DFT results

When P substituting for Se (site 4 of 8) in a sheet of Hf3Zr2S2Se8 (12.5% P) is calculated with DFT (PBEsol) (remark: doubtful), the work function is 5.85 eV.
We ran DFT (r2SCAN) on the (101) surface of Hf5MnRh4 in P4/mmm (9.4 Å film) and found that its work function is 3.75 eV.
When the (110) surface of WRu2Si in P4/mmm (6.0 Å film) is calculated with r2SCAN+SOC, the work function is 4.77 eV.
When a (110)-oriented surface of Sc₃BiTe₂ in I4/mmm, No. 139 (film 8.8 angstroms in thickness) is calculated with HSEsol, the work function is 3.30 eV.
When the (10-10) surface of TaCrN in P31m (13.1 Å film) is calculated with r2SCAN+rVV10 (remark: doubtful: the run may have ended in a false, metastable or unconverged electronic or spin state), the work function is 3.94 eV.
We ran mBEEF on a (101̄0)-oriented surface of MnCuGa in P6̄2m, No. 189 (film 20.1 angstroms in thickness) and found that its work function is 4.47 eV.
When a (001)-oriented surface of Ti₅TaRu₆ in Immm, No. 71 (film 6.5 angstroms in thickness) is calculated with HISS, the work function is 4.57 eV.
When a (001)-oriented surface of SrCa₄Ag₂ in P2₁/m, No. 11 (film 8.2 angstroms in thickness) is calculated with hybrid DFT (HSE06), the work function is 2.63 eV.
When a (110)-oriented surface of Ba₄CuZn in P4/mmm, No. 123 (film 11.3 angstroms in thickness) is calculated with hybrid DFT (HSE06), the work function is 2.40 eV.
When a (112̄0)-oriented surface of TiVC in R3m, No. 160 (film 6.0 angstroms in thickness) is calculated with DFT (PBEsol), the work function is 3.27 eV.
When the (110) surface of Sc3RuPd2 in P4/mmm (9.1 Å film) is calculated with r2SCAN-L, the work function is 3.85 eV.
We ran optPBE-vdW on a (100)-oriented surface of TiCoGe₂ in P4/nmm, No. 129 (film 3.7 angstroms in thickness) and found that its work function is 4.63 eV.
We ran optB86b-vdW+U+SOC on a (0001) film of Y4Ru2Ag (about 8 Å thick (on the ordered crystal's own axes)) and found that its work function is 2.82 eV.
When a 2D form of HfZr₂Se₂Te₄ in Cm, No. 8 (N = 2 layers) is calculated with DFT (r2SCAN), the work function is 4.96 eV.
When a (101̄0)-oriented surface of Y₃PtPd₂Sn₃ in P6̄2m, No. 189 (film 12.9 angstroms in thickness) is calculated with DFT (r2SCAN), the work function is 3.17 eV.
We ran DFT (PBEsol) on a (110)-oriented surface of Al in I4/mmm, No. 139 (film 4.0 angstroms in thickness) and found that its work function is 4.48 eV. Measurements on Al (fcc, Fm-3m) find a work function of 4.28 eV ((110) face).
When a (100)-oriented surface of Zr₂Ag₃ in P4/nmm, No. 129 (film 7.0 angstroms in thickness) is calculated with mBEEF, the work function is 3.61 eV.
We ran MS-PBEl on a (010)-oriented surface of V₄Cr₃ in Cm, No. 8 (film 4.3 angstroms in thickness) and found that its work function is 3.65 eV.
When a (101̄1)-oriented surface of CoNi in P3̄m1, No. 164 (film 8.2 angstroms in thickness) is calculated with DFT (r2SCAN), the work function is 4.40 eV.
When a (100)-oriented surface of Ir₃Pt in I4/mmm, No. 139 (film 3.8 angstroms in thickness) is calculated with vdW-DF2, the work function is 5.64 eV.
When a (100)-oriented surface of Mg₃Zn₂ in Immm, No. 71 (film 4.4 angstroms in thickness) is calculated with DFT (r2SCAN), the work function is 3.74 eV.
When a (101̄0)-oriented surface of Sc₃Rh₄Zn in R3̄m, No. 166 (film 6.4 angstroms in thickness) is calculated with DFT (r2SCAN), the work function is 3.79 eV.
When a (112̄0)-oriented surface of Ti₃AgS₆ in R3̄, No. 148 (film 11.7 angstroms in thickness) is calculated with DFT (r2SCAN), the work function is 5.45 eV.
We ran DFT-LDA on the (100) surface of In2AlSb3 in Pmmn (5.0 Å film) and found that its work function is 4.62 eV.
When a thin (010)-oriented layer of Cu₅Sb (t ≈ 8 Å, outermost Sb atoms replaced with Pb) is calculated with DFT (r2SCAN), the work function is 4.30 eV.
We ran sX-LDA on the (010) surface of RbCO2 in Pbam (22.6 Å film) (remark: doubtful) and found that its work function is 4.19 eV.
We ran SCAN+rVV10 on a thin (100)-oriented layer of V₅GaAl₂ (film thickness ca. 9 Å, Miller indices {110} referred to the underlying tetragonal lattice) and found that its work function is 4.63 eV.
We ran DFT (PBEsol) on a (010)-oriented surface of Mo₂AsS₂ in P2₁/m, No. 11 (film 4.7 angstroms in thickness) (remark: doubtful) and found that its work function is 4.47 eV.
When a (110)-oriented surface of CaY₂Au₃ in P4/mmm, No. 123 (film 10.1 angstroms in thickness) is calculated with DFT (PBEsol), the work function is 3.23 eV.
When the (100) surface of YCu2Si2 in I4/mmm (5.9 Å film) is calculated with hybrid DFT (HSE06), the work function is 4.19 eV.
We ran DFT (r2SCAN) on the (110) surface of Ru4FeGa5 in P4/mmm (4.2 Å film) (remark: doubtful) and found that its work function is 4.68 eV.
When a (101)-oriented surface of Sr₂PdIn₂Sn₄ in I4/mmm, No. 139 (film 11.4 angstroms in thickness) is calculated with hybrid DFT (HSE06), the work function is 3.77 eV.